bare Mo(110) surface, CF3COOH adsorbed, surface cell area 1.12 nm² by r2SCAN+rVV10 -> closest approach of the molecule's C to any surface Mo atom 2.21 Å, closest approach of the molecule's O to any surface Mo atom 2.15 Å, percentage elongation of the most stretched C-O bond of the adsorbate 18 %, sum of the Bader net atomic charges over the adsorbed molecule -1.16 e